DFT results

According to ωB97X-D3(BJ), the pre-reaction complex of the gas-phase silylation CuCl + SiH4 → Cu(SiH3) + HCl (singlet) has a Cu-Cl distance (bond that the reaction breaks) of 2.09 Å, a Cu-Cl Mayer bond order (bond that the reaction breaks) of 1.00, a H-Si distance (bond that the reaction breaks) of 1.57 Å, a H-Si Mayer bond order (bond that the reaction breaks) of 0.59, a Cu-Si distance (bond that the reaction forms) of 2.45 Å and a Cu-Si Mayer bond order (bond that the reaction forms) of 0.43.